With PBE, we obtain for CuScSn2O6 (R3) (with the lattice vectors of CuAlSn2O6) a calculated bandgap energy of 0.15 eV.
With r2SCAN, we obtain for Cd3BiSbAs2 (P-6m2) a calculated bandgap energy of 0.00 eV.
With PBE, we obtain for Nb3TiN4 (P-6m2) a calculated bandgap energy of 0.00 eV.
With PBE, we obtain for a sheet of Bi2Te2O a calculated bandgap energy of 0.99 eV.
Calculations on PbSnO2 (Pma2) with rev-vdW-DF2 yield a calculated bandgap energy of 1.54 eV.
Calculations on InAlO3 (R3c) (under biaxial strain of +2% in the (0001) plane) with PW91 yield a calculated bandgap energy of 2.26 eV.
With PBE, we obtain for CaPbTi2O6 (P4/mmm) (with the lattice vectors of SrPbTi2O6) a calculated bandgap energy of 1.89 eV.
With HSEsol, we obtain for La2FeZrS6 (Fm-3m) a calculated bandgap energy of 1.36 eV.
Calculations on LiSbS2 (R-3m) (with the lattice vectors of LiSbSe2) with PBE+D3 yield a calculated bandgap energy of 0.90 eV.
With LDA, we obtain for AlB2N3 (Cm) a calculated bandgap energy of 2.55 eV.
Calculations on anatase-type zirconia (I41/amd) (under biaxial strain of -1.5% in the (001) plane) with HSE06@PBE yield a calculated bandgap energy of 6.09 eV. Measurements on unstrained ZrO2 (phase not stated) find a band gap of 5.8 eV.
Calculations on ordered Ca0.5Sr0.5F2 (R-3m) with r2SCAN yield a calculated bandgap energy of 7.68 eV.